Computed values

r²SCAN run on Ag at the Σ3 (112)[1-10] symmetric tilt grain boundary in fcc Ir, substituting for Ir 0.5 Å from the boundary plane, one solute atom per 0.72 nm² (remark: this method missed its lab check) finished: impurity segregation energy with respect to the substitutional position in bulk Ir (negative = attractive) = -0.30 eV